According to r²SCAN, O at the (11-22)[1-100] symmetric tilt grain boundary in hcp Ru (one solute atom per 0.95 nm²) (remark: only its sign was checked against measurements; the host has moments that may be an artifact) has a Rice-Wang embrittlement energy per solute atom, signed negative for embrittlers and positive for cohesion enhancers, solute at its lowest-energy site on either fracture surface of -3.61 eV and a ΔW_sep (solute at its lowest-energy fracture-surface site) of -0.61 J m-2.

According to RPBE, W in bcc Mo at the Σ = 3 symmetric tilt boundary, GB plane (111), rotation axis [11̄0] (area per solute atom of 0.69 nm²) (remark: only its sign in r2SCAN was checked against measurements) has a Rice-Wang embrittlement energy per solute atom, signed negative for embrittlers and positive for cohesion enhancers, solute at its lowest-energy site on either fracture surface of 0.04 eV.